First-principles data

Within r²SCAN+SOC, Mg2CaTeO6 (R3) is found to have an energy separation of the spin-split valence bands of 8 meV and a conduction-band spin splitting of 0.00 meV. Within r²SCAN+SOC, C8H10N4 (P2_1/c) is found to have an energy separation of the spin-split valence bands of 0.00 meV, a spin-splitting parameter α of the valence band of 0.00 eV Å, a conduction-band spin splitting of 0.00 meV and a spin-splitting strength α in the conduction band of 0.00 eV Å. CdK6O4 (P6_3mc) was studied in r²SCAN+SOC, where its energy separation of the spin-split valence bands equals 10 meV and its conduction-band spin splitting equals 0.00 meV. (C4H8O2S2)(C4H6O4) (P-1) was studied in r²SCAN+SOC, where its energy separation of the spin-split valence bands equals 0.00 meV, its spin-splitting parameter α of the valence band equals 0.00 eV Å, its conduction-band spin splitting equals 0.00 meV and its spin-splitting strength α in the conduction band equals 0.00 eV Å. CsN2H6Cl (C2/c) was studied in r²SCAN+SOC, where its energy separation of the spin-split valence bands equals 0.00 meV, its spin-splitting parameter α of the valence band equals 0.00 eV Å, its conduction-band spin splitting equals 0.00 meV and its spin-splitting strength α in the conduction band equals 0.00 eV Å. Within r²SCAN+SOC, thallium(I) metaphosphate (P2_1/c) is found to have an energy separation of the spin-split valence bands of 0.00 meV, a spin-splitting parameter α of the valence band of 0.00 eV Å, a conduction-band spin splitting of 0.00 meV and a spin-splitting strength α in the conduction band of 0.00 eV Å. CuP2Se (Pbca) was studied in r²SCAN+SOC, where its energy separation of the spin-split valence bands equals 0.00 meV, its spin-splitting parameter α of the valence band equals 0.00 eV Å, its conduction-band spin splitting equals 0.00 meV and its spin-splitting strength α in the conduction band equals 0.00 eV Å. ammonium tribromostannate(II) (R3) was studied in r²SCAN+SOC, where its energy separation of the spin-split valence bands equals 0.00 meV, its spin-splitting parameter α of the valence band equals 0.26 eV Å and its conduction-band spin splitting equals 320 meV. Within r²SCAN+SOC, magnesium monoxide (P6_3/mmc) is found to have an energy separation of the spin-split valence bands of 0.00 meV, a spin-splitting parameter α of the valence band of 0.00 eV Å, a conduction-band spin splitting of 0.00 meV and a spin-splitting strength α in the conduction band of 0.00 eV Å. Hg2SeBrCl (C2/m) was studied in r²SCAN+SOC, where its energy separation of the spin-split valence bands equals 0.00 meV, its spin-splitting parameter α of the valence band equals 0.00 eV Å, its conduction-band spin splitting equals 0.00 meV and its spin-splitting strength α in the conduction band equals 0.00 eV Å. HgAsP (P3m1) was studied in r²SCAN+SOC, where its energy separation of the spin-split valence bands equals 0.00 meV and its conduction-band spin splitting equals 0.00 meV. Within r²SCAN+SOC, Ca3AlSb3 (Cmce) is found to have an energy separation of the spin-split valence bands of 0.00 meV, a spin-splitting parameter α of the valence band of 0.00 eV Å, a conduction-band spin splitting of 0.00 meV and a spin-splitting strength α in the conduction band of 0.00 eV Å.